Computed values

When a neutral N vacancy (next to 6 Ti) in ZrTi2N3 (P-3m1) (24-atom cell, from the pure elements) is calculated with DFT (PBEsol) (remark: doubtful: it includes the strain energy of another functional's geometry), the formation enthalpy is 2.97 eV.

When ordered Zr₀.₂₅Hf₀.₅Ti₀.₂₅O₂ (Pm) is calculated with DFT (LDA), the Ti–neighbour distance averaged over the 5 closest atoms is 1.903 Å and the Hf–neighbour distance averaged over the 5 closest atoms is 1.996 Å.

We ran DFT (PBE) on the (010) surface of PtPdSi (C2/m) (7.9 Å film) (remark: doubtful: it includes the strain energy of another functional's geometry) and found that its surface formation energy is 1.34 J/m^2.

When a (110)-oriented Al₃Rh surface (P4/mmm) (t_film = 10.1 Å) is calculated with DFT (LDA), the electronic DOS in a window of about ±0.2 eV centered on the Fermi energy is 0.591 states/eV per atom.

When a sheet of MnP2SnSe6 is calculated with DFT (LDA), the mean nearest-neighbour (NN) spacing is 2.326 Å, the out-of-plane distance between the outermost atoms is 3.420 Å, the cell length a is 6.496 Å and the nearest-neighbor distance averaged over Se atoms is 2.211 Å.

When LaScTe (P4/nmm) is calculated with MACE-MPA-0 (machine-learned potential), the cell volume per atom is 27.8 Å^3/atom.

We ran DFT (PBEsol) on Pb substituting for Ag (site 1 of 4) in AgAl (P3m1) (1 in 16) and found that its electronic DOS in a window of about ±0.4 eV centered on the Fermi energy is 0.355 states/eV per atom.

When a (001)-oriented body-centered cubic molybdenum surface (t_film = 11.0 Å) is calculated with DFT (r2SCAN), the WF is 3.83 eV. Experimentally, it has a work function of 4.5 eV (single crystal, (001) face, thermionic emission).

When vacancy-ordered double perovskite cesium hexaiodotellurate is calculated with DFT (PBE), the E_form is -0.98 eV/atom.

We ran hybrid DFT (HSE06) on Mo(S)× in ordered W₀.₅Mo₀.₅S₀.₅Te₁.₅ (P3m1) (calculated in a cell of 24 atoms) (remark: doubtful) and found that its cell spin magnetic moment is 0.500 μB and its max. atomic spin moment ms is 0.262 μB.

When Sb(Se) (next to 2 Hf and 1 Zr) in ZrHf₂Se₄Te₂ (C2/m) (with 12.5% antimony) is calculated with PBE+D3(BJ), the electronic DOS in a window of about ±0.4 eV centered on the Fermi energy is 0.310 states/eV per atom.

We ran DFT (PBE) on rock salt tin(II) selenide (Fm3̄m) and found that its cell length a is 6.047 Å. When it is measured, a = 6.02 Å (halite, 298 K).

When polar orthorhombic hafnium dioxide (Pca2₁) is calculated with PW91, the calculated band gap is 4.42 eV. Measurements on HfO2 (amorphous) find a band gap of 5.7 eV (electron energy loss spectroscopy).

When C (Fd-3m) is calculated with GFN1-xTB (tight binding), the K0 is 530 GPa. Experiment gives it a bulk modulus of 442 GPa (cubic, 298 K).

We ran DFT (PBE) on MoVW₂Si₈ (P1̄) and found that its electronic DOS in a window of about ±0.4 eV centered on the Fermi energy is 0.249 states/eV per atom.

When MoW₆ (C2/m) is calculated with PET-OMat-S (machine-learned potential) (remark: without LO-TO splitting), the ω_max(Γ) is 231 cm⁻¹.